Simulation summary

TPSS gives TiTaCN [P6̄m2, no. 187] (on the lattice of TaWCN) an electronic DOS in a window of about ±0.2 eV centered on the Fermi energy of 0.810 states/eV per atom.

PBEsol+D3(BJ) gives Bi₂SrO₄ [R3̄m, no. 166] (+1.5% uniaxial strain along [11-20]) an atomic volume of 18.7 Å3/atom.

rigid-ion Morse (force field) gives Zn₆GeO₈ [Fm3̄m, no. 225] an atomic volume of 9.7 Å3/atom.

r2SCAN meta-GGA predicts that Al5N2PAs2 [R3m] (at 8 GPa) has a lowest ω_opt(Γ) (< 0 if imaginary) of 52.62 cm⁻¹.